DFT results

crystal	symmetry	case	functional	remark	top zone-centre optical mode [cm^-1]
CdZn₃S₂Se₂	Pmm2	-	HSE12s	without LO-TO splitting	312
Nb₂MoO₈	C2/m	-	PET-OMAD-S (machine-learned potential)	without LO-TO splitting	925
Sc₄Bi₃S	Cmmm	-	SevenNet-l3i5 (machine-learned potential)	without LO-TO splitting	353
Cd₃HgSTe₃	R3m	-	MACE-MPA-0 (machine-learned potential)	without LO-TO splitting	160
Sc4NiPt2Pd	R-3m	-	MACE-MPA-0 (machine-learned potential)	without LO-TO splitting	219
CaGe₂S₃	P3̄m1	-	DFT-PBEsol	without LO-TO splitting	278
Zn₂Si₂As₃Sb	C2	-	SevenNet-0 (machine-learned potential)	without LO-TO splitting	329
B₂PAs	R3m	biaxially strained by +1.2% in the (101̄0) plane	DFT-PBEsol	without LO-TO splitting	751
CaTeSe2	P4mm	-	BEEF-vdW	without LO-TO splitting	134
C9H8BrNO	P-1	at 6 GPa	r2SCAN+D3(BJ)	without LO-TO splitting	3263
BaOsF₆	R3̄	-	SevenNet-l3i5 (machine-learned potential)	without LO-TO splitting	602
Ge₇STe₆	R3̄m	-	PET-OMAD-S (machine-learned potential)	without LO-TO splitting	196
MgAgCl3	R-3	-	PET-OMAD-S (machine-learned potential)	without LO-TO splitting	290
C₆H₃F₃	C2/c	pressurized to 1.5 GPa	rVV10	without LO-TO splitting	3182
Ti₂ZrRuN₄	P6̄m2	-	SevenNet-l3i5 (machine-learned potential)	without LO-TO splitting	499
Pb₂TaO₄	I4/mmm	-	MACE-MPA-0 (machine-learned potential)	without LO-TO splitting	515
Ir₅InAl₄	P4/mmm	-	DFT-HSE06	without LO-TO splitting	462
AuSbTe₂	Cmmm	-	DFT-r2SCAN	without LO-TO splitting	158
NbSbTe	P4/nmm	-	DFT-PBEsol	without LO-TO splitting	206
Au₁₅AgSn₄	P4/mmm	-	DFT-r2SCAN	without LO-TO splitting	138
MgCd₃S₂Se₂	R3m	-	DFT-r2SCAN	without LO-TO splitting	321
Ga3Al2P4As	R3m	-	SevenNet-0 (machine-learned potential)	without LO-TO splitting	396
CoNi3Cu4	R3m	-	MACE-MPA-0 (machine-learned potential)	without LO-TO splitting	264
SrSnZr₂O₆	R3	-	MACE-MPA-0 (machine-learned potential)	without LO-TO splitting	599